Experiment gives V3Sb (Pm-3n) a band gap of 0 eV (A15, a metal, no gap). When A15 V3Sb is calculated with r2SCAN, the calculated band gap E_g is 0.00 eV.
When Cs3RbCl4 (Cmmm) (+2% uniaxial strain along [010], other dimensions held) is calculated with PBE, the calculated band gap E_g is 4.86 eV.
When tetragonal Ga2Ni9Nb (P4/mmm) ((001) in-plane biaxial strain of -1%) is calculated with LAK, the calculated band gap E_g is 0.00 eV.
We ran GW (G₀W₀@PBEsol) on hexagonal AlB2N3 (P63mc) ((0001) in-plane biaxial strain of +1%) and found that its calculated band gap E_g is 5.42 eV.